First-principles data

HSE06-D3(BJ)//r2SCAN+rVV10 gives the reaction H2(g) → H* + H* (dissociative adsorption; H goes to the N rest atom and H to the In adatom) at an adatom and the nearest rest atom (bare In and bare N) on clean InN(000-1) with a 2×2 In-adatom reconstruction (1.30 nm² cell) (remark: not checked against measurements) an energy of adsorption before reaction, with negative values for bound states of -0.14 eV and a product energy referenced to the separated reactants of -2.98 eV.
rev-vdW-DF2//r2SCAN+rVV10 gives the ligand transfer F* + WCl6 → Cl* + WFCl5, which hands Cl to a top Si atom (originally bonded to 3 O and 1 F) on SiO2(101) (α-cristobalite) with 4.9 F nm⁻² (1.63 nm² cell) (remark: not checked against measurements) an energy of adsorption before the reaction step (negative if bound) of -0.35 eV, a reaction energy from the separated reactants to the separated products of 0.28 eV, a ΔE from separated reactants to adsorbed products, prior to desorption of -0.07 eV and an energy change on desorption of the gaseous product of 0.35 eV.
HSE06-D3(BJ)//r2SCAN+rVV10 gives the etch step (*Si)2(*SiH)SiI + I2(g) → (*Si)(*SiH)SiI2 + *SiI (I2 breaking the Si-Si back bond) on Si(100)(2×1) with two H atoms per dimer (one on each Si) (1.18 nm² cell) (remark: not checked against measurements) an energy change on adsorption of the intact reactant (negative if bound) of -0.59 eV and a relative energy of the product (separated reactants = 0) of 0.25 eV.
HSE06-D3(BJ)//r2SCAN+rVV10 with a ωB97M-V cluster correction predicts that the etch step (*C)2(*CH)CH + HF(g) → (*C)(*CH)CHF + *CH (HF breaking the C-C back bond) on C(100)-(2×1):H diamond with one H per dimer C (1.01 nm² cell) (remark: not checked against measurements) has an energy change on adsorption of the intact reactant (negative if bound) of -0.09 eV and a relative energy of the product (separated reactants = 0) of 3.43 eV.
RPBE//r2SCAN+rVV10 gives the ligand transfer F* + Hacac → acac* + HF, which hands acac to a top Li atom (originally bonded to 5 F) on LiF(100) facet (1.18 nm² cell) (remark: not checked against measurements) an energy of adsorption before the reaction step (negative if bound) of 0.27 eV.
RPBE//r2SCAN+rVV10 gives the reaction O-H* + SiH(NMe2)3 → O-SiH(NMe2)2* + HNMe2 (first ligand exchange) on mixed OH- and H-terminated Ge(100)-(2×1), one of each on every dimer, OH all on one side of the dimer row (1.28 nm² cell) (remark: not checked against measurements) an energy of adsorption before reaction, with negative values for bound states of 0.30 eV, a reaction energy from separated reactants to separated products of -0.43 eV, a reaction energy at the most stable site found, from separated reactants to separated products of -0.37 eV, an energy of the adsorbed products relative to the separated reactants, before desorption of 0.09 eV and a ΔE_des of the gaseous product of -0.52 eV.
rev-vdW-DF2//r2SCAN+rVV10 predicts that the etch step (*Si)GeCl3 + H(g) → *Si• + GeHCl3(g) (H• breaking the last Ge-Si back bond, from the Ge side; once the site has reacted with 2 Cl2) on Si0.5Ge0.5(100)(2×1) with one Cl per dimer atom (at a site where one Ge atom starts bonded to Cl at 2.17, Cl at 2.17, Cl at 2.17, Si at 2.52 Å, 1.22 nm² cell) (remark: not checked against measurements; includes the strain of a crowded layer; one random arrangement of the alloy) has an energy of adsorption before the reaction step (negative if bound) of -0.08 eV and a reaction energy from the separated reactants to the separated products, at the best site found of -2.92 eV.
rev-vdW-DF2//r2SCAN+rVV10 predicts that the etch step CCl4(g) → CCl3 (near the surface, with no covalent bond to it) + Cl (on 1 Al), with the surface's Al-O formed, where the CCl3 is held as a cation (CCl4 breaking its C-Cl bond) on bare amorphous Al2O3 (1.11 nm² cell) (remark: not checked against measurements; one patch of a glass that a learned potential made) has an energy change on adsorption of the intact reactant (negative if bound) of -0.63 eV and a relative energy of the product (separated reactants = 0) of -0.49 eV.
HSE06-D3(BJ)//r2SCAN+rVV10 gives the ligand transfer F* + AlCl(CH3)2 → Cl* + AlF(CH3)2, which hands Cl to a top Hf atom (originally bonded to 6 F; already with 1 Cl in place of as many F) on HfF4(100) facet (1.52 nm² cell) (remark: not checked against measurements) an energy of adsorption before the reaction step (negative if bound) of -1.76 eV, a reaction energy from the separated reactants to the separated products of 0.34 eV, a ΔE from separated reactants to adsorbed products, prior to desorption of -1.25 eV and an energy change on desorption of the gaseous product of 1.59 eV.
r2SCAN+rVV10 gives the ligand transfer F* + SiCl4 → Cl* + SiFCl3, which hands Cl to a top Sc atom (originally bonded to 6 F) on ScF3(100) surface at a six-coordinate site (1.62 nm² cell) (remark: not checked against measurements) an energy of adsorption before the reaction step (negative if bound) of -0.67 eV, a reaction energy from the separated reactants to the separated products of -0.50 eV, a ΔE from separated reactants to adsorbed products, prior to desorption of -1.16 eV and an energy change on desorption of the gaseous product of 0.66 eV.
r2SCAN+rVV10 gives the reaction Al-N-H* + AlMe3 → Al-N-AlMe2* + CH4 (next cycle's ligand exchange; following N-H* + AlMe3 → N-AlMe2* + CH4 and then N-AlMe2* + NH3 → N-AlMe(NH2)* + CH4 and then N-AlMe(NH2)* + NH3 → N-Al(NH2)2* + CH4; the grafted Al is bonded to one N and two NH2 of the surface) on β-Si3N4(0001) with 6.0 NH2 and 6.0 NH per nm² (1.50 nm² cell) (remark: not checked against measurements) an energy change on reactant adsorption (adsorbed minus separated) of -1.80 eV.
rev-vdW-DF2//r2SCAN+rVV10 gives the reaction Pt(MeCp)Me3 → Pt(MeCp)Me2* + Me* (dissociative adsorption) on clean (111) surface of Rh (0.99 nm² cell) (remark: not checked against measurements; its electronic state is in doubt; r2SCAN+rVV10's magnetism here may be an artefact) an energy of adsorption before reaction, with negative values for bound states of -0.89 eV and a product energy referenced to the separated reactants of -0.49 eV.
ωB97M-V//r2SCAN+rVV10 predicts that the ligand transfer F* + TiBr4 → Br* + TiFBr3, which hands Br to a top Zr atom (originally bonded to 6 F) on beta-ZrF4 (100) (1.54 nm² cell) (remark: not checked against measurements) has an energy of adsorption before the reaction step (negative if bound) of -0.89 eV, a reaction energy from the separated reactants to the separated products of 0.05 eV, a ΔE from separated reactants to adsorbed products, prior to desorption of -0.83 eV and an energy change on desorption of the gaseous product of 0.88 eV.
RPBE//r2SCAN+rVV10 gives the etch step NF3(g) → F (on 1 Ge) + NF2 (on 1 O) (NF3 breaking its N-F bond) on pristine (110) facet of rutile-phase GeO2 (1.07 nm² cell) (remark: not checked against measurements; sensitive to the slab's thickness) an energy change on adsorption of the intact reactant (negative if bound) of 0.27 eV and a relative energy of the product (separated reactants = 0) of -0.74 eV.
RPBE//r2SCAN+rVV10 gives the etch step COF2(g) → COF (on 1 S) + F (on 1 Zn) (COF2 breaking its C-F bond) on bare cubic zinc-blende ZnS(110) (1.22 nm² cell) (remark: not checked against measurements) an energy of adsorption before the reaction step (negative if bound) of 0.08 eV and an energy of reaction, separated reactants to product of 0.62 eV.
rev-vdW-DF2//r2SCAN+rVV10 gives the reaction GeH4(g) + H* → GeH3* + H2(g) (exchange with a surface group; the molecule's H atom bonds to the surface group's H atom, and the rest of the molecule stays on the surface) at a surface N adatom on H-covered AlN(0001) surface with (2×2) periodicity and N adatoms (1.00 nm² cell) (remark: not checked against measurements) an energy of adsorption before reaction, with negative values for bound states of -0.22 eV.
rev-vdW-DF2//r2SCAN+rVV10 predicts that the ligand transfer F* + SiHCl(CH3)2 → Cl* + SiHF(CH3)2, which hands Cl to a top Pb atom (originally bonded to 7 F) on β-PbF2(111) (1.35 nm² cell) (remark: not checked against measurements) has an energy of adsorption before the reaction step (negative if bound) of -0.36 eV.
r2SCAN+rVV10 predicts that the ligand transfer F* + AlCl(CH3)2 → CH3* + AlFCl(CH3), which hands CH3 to a top Ca atom (originally bonded to 7 F) on CaF2(111) (1.52 nm² cell) (remark: not checked against measurements) has an energy of adsorption before the reaction step (negative if bound) of -1.84 eV and a reaction energy from the separated reactants to the separated products of 1.20 eV.
HSE06-D3(BJ)//r2SCAN+rVV10 predicts that the reaction O-H* + InMe3 → O-InMe2* + CH4 (first ligand exchange) on hydroxylated rutile SnO2(110), with 4.7 terminal OH and 4.7 bridging OH per nm² (1.29 nm² cell) (remark: not checked against measurements; sensitive to the slab's thickness) has an energy of adsorption before reaction, with negative values for bound states of -0.93 eV.
rev-vdW-DF2//r2SCAN+rVV10 predicts that the etch step CHF3(g) → CHF2 (on 2 Zr) + F (on 1 Zr) (CHF3 breaking its C-F bond) on (100)-oriented ZrN with a clean surface (1.36 nm² cell) (remark: not checked against measurements; its electronic state is in doubt) has an energy of adsorption before the reaction step (negative if bound) of -0.34 eV and an energy of reaction, separated reactants to product of -2.93 eV.
HSE06-D3(BJ)//r2SCAN+rVV10 predicts that the ligand transfer F* + Zn(CH3)2 → CH3* + ZnF(CH3), which hands CH3 to a top Al atom (originally bonded to 5 F) on alpha-AlF3 (01-12), 5-fold coordinated site (1.92 nm² cell) (remark: not checked against measurements) has an energy of adsorption before the reaction step (negative if bound) of -1.06 eV, a reaction energy from the separated reactants to the separated products of 1.69 eV, a ΔE from separated reactants to adsorbed products, prior to desorption of -0.25 eV and an energy change on desorption of the gaseous product of 1.94 eV.
HSE06-D3(BJ)//r2SCAN+rVV10 gives the reaction H2S(g) → SH* + H* (dissociative adsorption) at the two atoms of one dimer (bare As and bare As) on clean AlAs(001)-c(4×4)β (the dimer is the middle one of its block, 1.28 nm² cell) (remark: not checked against measurements) an energy change on reactant adsorption (adsorbed minus separated) of -0.28 eV and a final-state energy referenced to the separated reactants of 0.79 eV.
r2SCAN+rVV10 predicts that the etch step *GaF + HF(g) → *GaF-F + H (on 1 O), where F is shared with In (HF splitting its H-F bond; once the site has reacted with 1 HF) on bare amorphous InGaZnO4 (at a site with one Ga that starts bonded to O at 1.87, O at 1.89, O at 1.90, O at 1.94 and F at 2.20 Å, 1.16 nm² cell) (remark: not checked against measurements; one patch of a glass that a learned potential made; the reference surface relaxed to a lower form) has an energy change on adsorption of the intact reactant (negative if bound) of -0.65 eV.
r2SCAN+rVV10 gives the etch step HBr(g) → Br (on 1 Ga) + H (on 1 OH) (HBr splitting its H-Br bond, starting over Ga and O) on hydroxylated β-Ga2O3(010), with 5.8 terminal OH and 5.8 bridging OH per nm² (1.37 nm² cell) (remark: not checked against measurements) an energy change on adsorption of the intact reactant (negative if bound) of -0.44 eV.
rev-vdW-DF2//r2SCAN+rVV10 predicts that the reaction O-H* + Ta(NMe2)5 → O-Ta(NMe2)4* + HNMe2 (first ligand exchange) on hydroxylated wz-ZnO(0001) with 5.6 bridging OH per nm² (1.08 nm² cell) (remark: not checked against measurements; the polar slab has an unscreened field) has an energy of adsorption before reaction, with negative values for bound states of -1.16 eV, a reaction energy from separated reactants to separated products of -0.26 eV, a reaction energy at the most stable site found, from separated reactants to separated products of -2.18 eV, an energy of the adsorbed products relative to the separated reactants, before desorption of -1.09 eV and a ΔE_des of the gaseous product of 0.83 eV.
RPBE//r2SCAN+rVV10 gives the reaction H2S(g) → SH* + H* (dissociative adsorption; SH goes to the In atom and H to the As atom) at a threefold atom at the trench's edge and the dimer atom that it bears (bare In and bare As) on clean β2(2×4) reconstruction of InAs(001) (2.96 nm² cell) (remark: not checked against measurements) an energy of adsorption before reaction, with negative values for bound states of -0.15 eV and a product energy referenced to the separated reactants of -0.33 eV.
ωB97M-V//r2SCAN+rVV10 gives the reaction AsH3(g) → AsH2* + H* (dissociative adsorption; AsH2 goes to the In atom and H to the Sb atom) at two bonded surface atoms (bare In and bare Sb) on unpassivated clean InSb(110) surface (1.80 nm² cell) (remark: not checked against measurements) an energy of adsorption before reaction, with negative values for bound states of -0.59 eV, a product energy referenced to the separated reactants of -0.23 eV and a reaction energy for the lowest-energy site found, from separated reactants to product of -0.54 eV.
HSE06-D3(BJ)//r2SCAN+rVV10 gives the reaction PH3(g) → PH2* + H* (dissociative adsorption; PH2 goes to the Ga atom and H to the Sb atom) at two bonded surface atoms (bare Ga and bare Sb) on unpassivated clean GaSb(110) surface (1.58 nm² cell) (remark: not checked against measurements) an energy of adsorption before reaction, with negative values for bound states of -0.96 eV, a product energy referenced to the separated reactants of -0.16 eV and a reaction energy for the lowest-energy site found, from separated reactants to product of -0.56 eV.
RPBE//r2SCAN+rVV10 predicts that the etch step *TiCl2 + HF(g) → *TiCl2-F + H (on 1 O), where F is shared with Ti (HF splitting its H-F bond) on chlorine-covered rutile TiO2(110) with 2.6 on-top and 2.6 bridge-site Cl atoms per nm² (at a site where one Ti atom starts bonded to O at 1.83, O at 1.84, O at 1.96, O at 2.01, Cl at 2.47, Cl at 2.50 Å, 1.15 nm² cell) (remark: not checked against measurements; includes the strain of a crowded layer; sensitive to the slab's thickness) has an energy of adsorption before the reaction step (negative if bound) of -0.24 eV.
HSE06-D3(BJ)//r2SCAN+rVV10 gives the ligand transfer O* + MoF6 → O-MoF5* + F*, which hands F to a top Y atom (originally bonded to 5 O) on pristine bixbyite Y2O3(111) surface (1.94 nm² cell) (remark: not checked against measurements) an energy of adsorption before the reaction step (negative if bound) of -3.30 eV.
ωB97M-V//r2SCAN+rVV10 predicts that the reaction O-H* + Sb(NMe2)3 → O-Sb(NMe2)2* + HNMe2 (first ligand exchange) on hydroxylated monoclinic HfO2(-111) with 2.3 terminal and 2.3 bridging OH/nm² (1.31 nm² cell) (remark: not checked against measurements) has an energy of adsorption before reaction, with negative values for bound states of -1.83 eV, a reaction energy from separated reactants to separated products of -1.81 eV, a reaction energy at the most stable site found, from separated reactants to separated products of -2.44 eV, an energy of the adsorbed products relative to the separated reactants, before desorption of -1.96 eV and a ΔE_des of the gaseous product of 0.14 eV.
RPBE//r2SCAN+rVV10 gives the ligand transfer Cl* + HCOOH → HCOO* + HCl, which hands HCOO to a top La atom (originally bonded to 8 Cl) on LaCl3(10-10) facet (1.96 nm² cell) (remark: not checked against measurements) an energy of adsorption before the reaction step (negative if bound) of -0.48 eV, a reaction energy from the separated reactants to the separated products of -0.16 eV, a ΔE from separated reactants to adsorbed products, prior to desorption of -0.13 eV and an energy change on desorption of the gaseous product of -0.04 eV.